DFT results

Calculations on a near-interface Si vacancy at nitrided SiO2 on the polar faces of 4H-SiC (6.4 Å into the 4H-SiC from interface 2, the C face, (000-1), of 4H-SiC against nitrided SiO2, at a site bonded to 4 C) with HISS (remark: one site in one model; a metastable level in HSE06; the defect moves or rebonds away from this site; the same calculation in HSE06 missed its lab check) yield a thermodynamic transition level ε(+1/-1) relative to the 4H-SiC valence band maximum of 2.12 eV.